Simulation summary

According to B3LYP-D4/C-PCM, the transition state in the aqueous cleavage of the Si-H bond of Si-H at a corner of a ten-atom cage cut from silicon and capped with H, as on a (111) face (a cluster model of silicon) by HF (3 further explicit waters, etchant at 1 mol/L, direct path with no adduct; at this point: Si-F forms, Si-H breaks and 3 H transfers) has a Si–H distance to the leaving group of 1.773 Å, an absolute value of the imaginary frequency of 1060 cm⁻¹, a bond-forming Si–F distance of 1.704 Å and a forming bond–leaving group bond angle of 81 deg.